Computed values

- aluminum nitride, calcium atom occupying an aluminum lattice site adjacent to a carbon atom occupying a nitrogen lattice site, charge +1, spin 1/2, about Cs symmetry, nucleus: Ca with 3 N at 2.17 to 2.23 Å and 1 C at 2.31 Å, part of the defect, 2.23 Å from the atom with the most spin: PBEsol on HSE06 geometries (remark: this charge is never the stable one; the sign means little, as η is near 1) quadrupole coupling constant e²qQ/h of ⁴³Ca 5.36 MHz
- gallium nitride, manganese atom occupying a gallium lattice site adjacent to a calcium atom occupying a gallium lattice site, charge -1, spin 2, about Cs symmetry, nucleus: Ca with 4 N at 2.22 to 2.26 Å, part of the defect, 3.15 Å from the atom with the most spin: r2SCAN on HSE06 geometries quadrupole coupling constant e²qQ/h of ⁴³Ca -0.83 MHz, net unpaired spin inside the atomic Voronoi polyhedron 0.004 electrons
- beta-gallium(III) oxide (space group C2/m), titanium atom occupying a gallium lattice site adjacent to a calcium atom occupying a gallium lattice site, charge +1, spin 1/2, on the Ga site with 6 O at a mean 2.00 Å and the Ga site with 6 O at a mean 2.00 Å, about C1 symmetry, nucleus: Ca with 6 O at 2.14 to 2.30 Å, part of the defect, 2.3 Å from the atom with the most spin: r2SCAN on HSE06 geometries (remark: the sign means little, as η is near 1) quadrupole coupling constant e²qQ/h of ⁴³Ca -3.71 MHz